Computed values

Compound & Space group & System & Theory & Remark & Result \\
\hline
Al3Ni2 & P-3m1 & dissolved Na, rich limits from the elemental reference phases or the onset of spontaneous vacancy formation, neglecting secondary compound phases & optB86b-vdW on r²SCAN geometries & the same calculation in r2SCAN missed its lab check; this route is in doubt & Q (V_Ni mechanism, equilibrium, Ni-rich, from the most stable site) 5.41 eV; Q (V_Al mechanism, equilibrium, Ni-rich, from the most stable site) 2.52 eV; Q (V_Ni mechanism, equilibrium, Al-rich, from the most stable site) 1.74 eV; Q (V_Al mechanism, equilibrium, Al-rich, from the most stable site) 4.00 eV \\
Ni3Si & Pm-3m & dissolved Ta, rich limits from the elemental reference phases or the onset of spontaneous vacancy formation, neglecting secondary compound phases & r2SCAN & this method missed its lab check; this route is in doubt & Q (V_Ni mechanism, equilibrium, Ni-rich, from the most stable site) 4.40 eV; Q (V_Ni mechanism, equilibrium, Si-rich, from the most stable site) 1.76 eV \\